First-principles data

Task: estimate the r²SCAN result for Sc2Mg3Zn3 (R3m).
Answer: electrons per atom (filled shells, Sc 3d) 2.5, band centre from the Fermi level (filled shells, Sc 3d) -1.59 eV, electrons per atom (filled shells, Zn 3d) 10 and band centre from the Fermi level (filled shells, Zn 3d) -7.46 eV

Task: estimate the r2SCAN+U+rVV10 result for Co(H3PO4)2(H2PO4)2 (No. 2).
Answer: electrons per atom (filled shells, O 2p) 5.0 and band centre from the valence band top (filled shells, O 2p) -4.10 eV

Q: What does r²SCAN give for CaMg2Cu4 (I4/mmm)?
A: The electrons per atom (filled shells, Cu 3d) is 9.9 and the band centre from the Fermi level (filled shells, Cu 3d) is -2.98 eV.

Task: estimate the r²SCAN result for Ca4Cu5P6 (No. 63).
Answer: electrons per atom (filled shells, Cu 3d) 9.7, band centre from the Fermi level (filled shells, Cu 3d) -3.10 eV, electrons per atom (filled shells, P 3p) 4.4 and band centre from the Fermi level (filled shells, P 3p) -3.08 eV

Task: estimate the r2SCAN+rVV10 result for Bi4Te3 (No. 166).
Answer: electrons per atom (filled shells, Bi 6s) 1.9, band centre from the Fermi level (filled shells, Bi 6s) -11.15 eV, electrons per atom (filled shells, Bi 6p) 2.9, band centre from the Fermi level (filled shells, Bi 6p) -3.26 eV, electrons per atom (filled shells, Te 5s) 1.9 and band centre from the Fermi level (filled shells, Te 5s) -11.48 eV

Q: What does r²SCAN give for AgAlSnS4 (No. 74)?
A: The electrons per atom (filled shells, Ag 4d) is 9.8, the band centre from the valence band top (filled shells, Ag 4d) is -2.91 eV, the electrons per atom (filled shells, Al 3p) is 1.7, the electrons per atom (filled shells, Sn 5s) is 1.2, the band centre from the valence band top (filled shells, Sn 5s) is -7.95 eV and the electrons per atom (filled shells, Sn 5p) is 1.9.

Q: What does r²SCAN give for Ni8GaAs2 (No. 71)?
A: The electrons per atom (filled shells, As 4s) is 1.6, the band centre from the Fermi level (filled shells, As 4s) is -12.95 eV, the electrons per atom (filled shells, As 4p) is 3.8 and the band centre from the Fermi level (filled shells, As 4p) is -5.63 eV.

Task: estimate the r2SCAN+rVV10 result for Ag2CdSnSe3S (No. 8).
Answer: electrons per atom (filled shells, Ag 4d) 9.8, band centre from the valence band top (filled shells, Ag 4d) -3.33 eV, electrons per atom (filled shells, Cd 4d) 10, band centre from the valence band top (filled shells, Cd 4d) -8.55 eV, electrons per atom (filled shells, Sn 5s) 1.3 and band centre from the valence band top (filled shells, Sn 5s) -8.58 eV